DFT results

We ran r2SCAN with half a core hole on an O atom (neighbours Zn at 2.02 Å (which has 4 O), In at 2.07 Å (6 O), Zn at 2.10 Å (5 O), In at 2.12 Å (5 O)) in amorphous InGaZnO4 quenched at 3 K/ps (pristine, quenched model 6, 1 eV broadening, energies calibrated against the measured ZnO peak) (remark: not checked against measurements; a learned potential made the glass) and found that its O K-edge XAS peak cross-section (1st of 4 peaks) is 0.88 Mb, its O K-edge absorption cross section at the 2nd of 4 peaks is 0.67 Mb, its O K-edge absorption cross section at the 3rd of 4 peaks is 0.93 Mb and its peak absorption cross section σ_peak at the oxygen K edge (4th peak out of 4) is 0.67 Mb.